Simulation summary

1. amorphous In-Ga-Zn oxide (In:Ga:Zn = 1:2:1), metal with a share of the trapped electrons at interstitial H (charge -1; with two electrons trapped on metals): HSE06 on r2SCAN geometries (remark: such values missed their lab check, which had only other elements; a learned potential made the glass; some sites may ionize in a larger cell; most sites include a lasting rearrangement of the glass; most sites are probably less stable than at charge +1) average magnitude of C_Q = e²qQ/h for ¹¹⁵In over the 4 sites with In–O coordination number 5 346 MHz